Computed values

When the gas-phase reaction Al(CH3CH2CH2CH2)(CH3)2 → Al(CH3CH2CH2CH2)(CH3) + CH3 is calculated with a collision-limit estimate on PBE0-D3(BJ) with Lindemann falloff (remark: not checked against measurements), the log10 of an upper bound on the rate constant in s⁻¹ (300 °C, in 100 Pa of N2) is -12.1.
When the gas-phase reaction Br2 → 2 Br is calculated with a collision-limit estimate on r²SCAN-D4//PBE0-D3(BJ) with Lindemann falloff (remark: not checked against measurements), the log10 of an upper bound on the rate constant in s⁻¹ (300 °C, in 100 Pa of N2) is -10.4.